{"compound": "O₆Pb₂TiZr", "space_group": "P4/mmm", "method": "PBEsol+U", "electron effective mass [m₀]": 0.27}